formula, symmetry, system, functional, remark, result
monoclinic hafnium oxide, "P21/c, #14", "substitutional Sn impurity at the Hf site neighboring a substitutional C impurity at the O site (Sn(Hf)–C(O)), charge +4, at a 3-fold site of O, C1 symmetry, local vibrational mode: the 2nd highest of 3", PBEsol at r²SCAN's lattice, "its lab check passed, but had no case like this", harmonic frequency ω 1349 cm⁻¹
isolated neutral Y–Mo diatomic system, -, "lowest-lying state found, measured from the free-atom dissociation limit", scalar-relativistic PBE0, not checked against measurements, interaction energy at a separation of 2.2 Å -1.326 eV
gas-phase reaction Co(acac)(C2H4)2 + H2 → CoH(C2H4)2 + Hacac, -, acac: acetylacetonato, PBE0-D3(BJ), not checked against measurements; a ground state's spin is unsure, "ΔH_298K for the reaction 131.3 kJ/mol; ΔS(298 K, 1 bar) for the reaction 72 J/(mol K)"
amorphous InGaZnO4 (cooled at 270 K/ps), -, "Ga atom (neighbours O at 1.87, 1.90 and 1.91 Å; nearest metal Zn at 2.81 Å; 1.32 Å from the defect) with the most spin in its sphere at an O vacancy (charge +1; the missing O was bonded to 2 In and 1 Ga; nearest metals Ga at 1.3 Å, In at 2.3 Å, In at 3.0 Å, Zn at 3.1 Å and Zn at 3.6 Å)", DFT-r2SCAN, not checked against measurements; a learned potential made the glass; it may ionize in a larger cell; this method's Ga and In couplings were 30 to 70% too small in two measured radicals; the isotropic part lacks core polarization; this form is never the stable one in HSE06, isotropic ⁶⁹Ga hyperfine interaction A_iso 2917 MHz; smallest-magnitude ⁶⁹Ga A-tensor principal value 2849 MHz; principal ⁶⁹Ga HFCC (middle in magnitude) 2853 MHz; ⁶⁹Ga hyperfine coupling Azz (largest-magnitude principal value) 3050 MHz
nitrogen-on-oxygen substitutional defect in amorphous indium-gallium-zinc oxide (In:Ga:Zn molar ratio of 10:1:1), -, "where the host O had one 2.03 Å bond to Zn and three bonds to In of 2.13, 2.16 and 2.37 Å", DFT-r2SCAN, "a learned potential made the glass; not checked against measurements, and a related check on crystals missed; the RPA puts such levels lower in energy; one site in one model; includes a lasting rearrangement of the glass", trap depth Ec − Et (1+/1-) 0.31 eV
an isolated pair of neutral Si and K atoms, -, "lowest electronic state found, relative to the separate atoms", scalar-relativistic Hartree-Fock, not checked against measurements, interaction energy at a separation of 1 Å 86.40 eV; interaction energy at a separation of 1.1 Å 58.22 eV; interaction energy at a separation of 1.2 Å 39.42 eV; interaction energy at a separation of 1.3 Å 27.12 eV; interaction energy at a separation of 1.4 Å 19.09 eV; interaction energy at a separation of 1.5 Å 13.78 eV
surface reaction CF3C(O)CC(O)O_ads → CF3C(O)CCO_ads + O_ads on single-crystal Cu(111), -, -, RPBE//rev-vdW-DF2, -, "ETS − EIS, with the adsorbed reactant as initial state 0.40 eV"
Si (silicon), -, "Cl at an interstitial site neighboring S on a lattice site (Cl(i)–S(Si)), charge 0, spin 1/2, about Cs symmetry, nucleus: Si with 1 Cl at 2.09 Å and 3 Si at 2.32 to 2.34 Å, 4.77 Å from the atom with the most spin", DD-PBE0 on HSE06 geometries, -, spin-up minus spin-down electron count in the atom's Voronoi cell 0.051 electrons
gas-phase dissociative ionization e⁻ + Me2SO2 → CH3SO2CH2⁺ (rearranged) + H + 2 e⁻, -, parent molecule: dimethyl sulfone, r²SCAN-D4//ωB97X-D3(BJ), not checked against measurements, minimum energy thermochemically required for the reaction at 0 K 11.83 eV
cubic RhAl (rhodium aluminide), "Pm-3m, #221", "freestanding 0.74-nm-thick (100)-oriented thin film, 5 atomic planes thick, aluminum outermost on each side", PBEsol on rescaled r²SCAN geometries, this method missed its lab check on elements' work functions, Φ 3.98 eV
bimolecular gas-phase exchange SnCl2 + BH3 → SnHCl + BH2Cl, -, -, CCSD(T)//ωB97X-D3(BJ), not checked against measurements, 298 K reaction enthalpy 50.8 kJ/mol
gaseous MoCp2(OMe)2, -, name: bis(cyclopentadienyl)dimethoxomolybdenum, ωB97M-V without VV10//ωB97X-D3(BJ), -, μ_tot 3.54 D
α-cristobalite SiO2(101) with 4.9 single silanols per nm², -, "Mg atom (bonded to 7 C, and to O of the surface) of intact adsorbed MgCp2, coverage 0.61 per nm²", HSE06 ΔSCF on r²SCAN+rVV10 geometries, "not checked against measurements; partly dissociated, with a bond stretched by over 18%", core-level Mg 2p3/2 binding-energy shift (relative to Mg bonded to 10 C in gaseous MgCp2) -0.21 eV
gaseous NtBu⁻, -, "doublet, anion of: tert-butylnitrene", ωB97X-D3(BJ), -, vibrational zero-point energy 3.276 eV
Si3N4(0001) (β phase) covered by NH2 at 6.0 per nm² and NH at 6.0 per nm², -, "etch step (*N)2(*NH)Si(NH2) + HF(g) + NH3(g) → (*N)2SiF(NH2)···*NH2 + NH3(g) (HF adding across the Si-N back bond (to *NH), with NH3 as the proton's relay), lateral cell area of 1.50 nm²", ωB97M-V//r²SCAN+rVV10, not checked against measurements, "joint adsorption energy of both molecules prior to reaction, with negative values for bound states -1.11 eV; overall reaction energy, separated reactants to separated products 0.33 eV; energy of the adsorbed product state with respect to the separated reactants 0.02 eV; E_des of the gaseous product 0.30 eV"
pristine Co(0001), -, "ordered monolayer of the phosphonic acid C12H27O3P (R-PO(OH)2 → RPO3H* + ½ H2, R = dodecyl), 3.81 molecules per square nanometre, with 1 in the computational cell", rev-vdW-DF2, not checked against measurements, reaction energy per molecule relative to the uncoated surface and gas-phase molecules (negative = favorable) -2.54 eV; area-normalized reaction energy with respect to the uncoated substrate and the vapor (negative values favorable) -9.7 eV/nm²; work function of the unfunctionalized surface 5.22 eV
2H-tungsten diselenide, -, "substitutional Ta impurity at the W site neighboring a substitutional N impurity at the Se site (Ta(W)–N(Se)), 2H polytype, at the measured lattice, charge -1, Cs symmetry, local vibrational mode: the 3rd highest of 4", DFT-HSE06, -, harmonic frequency ω 546 cm⁻¹
tetragonal Ta4N5, "I4/m, #87", Cu(i) diffusion, PBEsol on r²SCAN geometries, not checked against measurements; a lower path may be missing, "migration energy along [001] 4.69 eV; upper bound on the 3D migration barrier 5.05 eV; transition-state solution energy of Cu, highest saddle, vs. elemental bulk Cu 7.10 eV"
fcc Cu(111) / δ-Ni2Si(010) junction, -, "bottom layer named first, 20:3 surface-cell coincidence, residual strain ≤ 2.3%, close-packed rows at 1° to those of the preceding crystal", RPBE, the same calculation in r2SCAN missed its lab check; an idealized interface, work of adhesion of Ni2Si on Cu 2.30 J/m²
amorphous Ga2O3 with one O atom replaced by F, -, "at the oxygen site whose three bonds to gallium measured 1.82, 1.84 and 1.89 Å before defect formation", DD-PBE0, "a learned potential made the glass; not checked against measurements; one site in one model; the ion has left its site, so it's more like an interstitial near a neutral vacancy", trap depth Ec − Et (1+/1-) 0.52 eV
Ni_6 on TiN(111) with the next N plane completely substituted by O, -, "most stable cluster geometry obtained, surface reaction not included", RPBE, the same calculation in r2SCAN+rVV10 missed its lab check; rests on an intact structure that is metastable against reacting with the surface; an idealized termination, energy cost of dividing into two surface-bound clusters with 4 and 2 atoms 1.52 eV
electron-induced dipolar dissociation of gaseous RuI(CO) into I⁻ and Ru(CO)⁺, -, -, CCSD(T)//ωB97X-D3(BJ), not checked against measurements; a ground state's spin is unsure, minimum energy thermochemically required for the reaction at 0 K 7.10 eV
oxygen interstitial close to the amorphous SiO2/amorphous InGaZnO4 interface, -, "0.4 Å into the amorphous InGaZnO4 from interface 2, bonded to 1 O + 1 Si at charge +1, bonded to 1 Si + 1 Zn at charge -2, Fermi level at the VBM of amorphous InGaZnO4, against O2 molecules", DFT-r2SCAN, one site in one model; the defect moves or rebonds away from this site; not checked against measurements, formation energy (q = 0) 1.08 eV; formation energy (q = -1) 1.97 eV
a-Al2O3/a-InGaZn4O7 interface with a nearby oxygen vacancy, -, "at a depth of 0.1 Å in amorphous Al2O3 from interface 1, with 2 Al and 2 Zn nearest neighbors", HISS, one site in one model; a nearby site is lower; a lower state of another sort isn't counted; not converged with the cell's size; a lower structure may be missing; the same calculation in HSE06 missed its lab check, thermodynamic transition level ε(+2/0) relative to the valence band maximum of amorphous InGaZn4O7 3.31 eV
the gas-phase reaction Ge(NMe2)3 → Ge(NMe2)2 + NMe2, -, -, ωB97M-V//PBE0-D3(BJ), not checked against measurements, BDE_298 98.2 kJ/mol; Gibbs energy change on reaction at 298 K and 1 bar 44 kJ/mol; Gibbs energy change on reaction at 500 K and 1 bar 7 kJ/mol; Gibbs energy change on reaction at 700 K and 1 bar -30 kJ/mol
Ge (germanium), -, "Sn on a lattice site neighboring Si on a lattice site (Sn(Ge)–Si(Ge)), C3v-symmetric defect of charge 0, computed at the measured unit-cell dimensions", DFT-r2SCAN, -, "average Si–Ge bond length (3 bonds of the defect Si, 64-site supercell, single k-point) 2.391 Å; net μ_spin 0 μ_B"
amorphous Al2O3 surface with OH at an areal density of 7.2 nm⁻², -, "C atom (bonded to 3 H and B; C-B 1.62 Å; one of 2 alike) of intact adsorbed BMe3, coverage 0.90 × 10¹⁴ cm⁻²", r²SCAN ΔSCF on r²SCAN+rVV10 geometries, "its lab check passed, but had no case like this; one small patch, and a learned potential made the glass; the surface is metastable, as it has a lower form", C 1s XPS peak position on a binding-energy scale zeroed at the adsorbate-free surface's vacuum level and calibrated with one measured line 288.25 eV
unimolecular gas-phase decomposition of the rearranged SiHBrI2 monocation to SiHI2⁺ + Br, -, -, ωB97M-V//ωB97X-D3(BJ), not checked against measurements, D(0 K) 1.74 eV
gaseous [Sn(OiPr)4]2, -, -, PBE0-D3(BJ), -, "dipole moment of the molecule, μ 0.12 D; HOMO energy, E_HOMO -7.41 eV; theoretical HOMO–LUMO gap 6.18 eV; E_ZPVE 2068.7 kJ/mol; standard molar entropy at 298 K 1121 J/(mol K); harmonic vibrational frequency of the most intense IR band 1152 cm⁻¹"
"bare Cu(111) versus methylated amorphous SiO2 (a model of SiOCH), with 2.8 Si-CH3 and 1.4 OH per nm²", -, "initial uptake of RuO4 after the inhibitor (dimethylamino)dimethyl(octyl)silane (100 Pa; a full layer wherever it stays), precursor at 10 Pa", transition-state theory on r²SCAN+rVV10 (no better than guessing on published processes), "this method missed its lab check on sticking probabilities; first steps on ideal surfaces, not a film's selectivity; one patch of a glass that a learned potential made; the limits are for a further step that takes 1 s or no time; the slab may have a lower form; this approach missed its lab check on selectivity; uptake on Cu(111) may be too high; uptake on SiOCH may be too low", "log10 uptake-rate ratio, Cu(111) over SiOCH, at 350 °C (lower bound) 7.6; log10(uptake rate on Cu(111) / uptake rate on SiOCH) at 350 °C, upper limit 10.5"
"Zr(OH)3-NHZr(OH)3 + H2O2 reaction (aq, Zr–N cleavage, O–O retained, cluster model of oxidized Zr nitride surface)", -, "explicit solvation by 3 further H2O, 1 mol dm⁻³ etchant, mechanism in which the metal first coordinates the new ligand", ωB97M-V/SMD//B3LYP-D4, "this method missed its lab check; no saddle was found, so a constrained structure stands in for it; includes the metal's uptake of water; the metal may hold too few waters; forms with a further bridge, which can be much lower, were left out", "ΔG‡(TS1) vs. separated reactants (Zr–O formation, 25 °C) -104.5 kJ/mol; TS4 Gibbs energy ΔG referenced to the separate reactants at 25 °C (Zr–N bond rupture) -104.9 kJ/mol"
TiC(100) (clean surface), -, "reaction MoCl5 → MoCl4* + Cl*, lateral cell area: 1.21 nm²", rev-vdW-DF2//r²SCAN+rVV10, r2SCAN+rVV10 missed its lab check on barriers, activation energy Ea referenced to the adsorbed state 1.00 eV; saddle-point energy relative to the isolated reactants -3.01 eV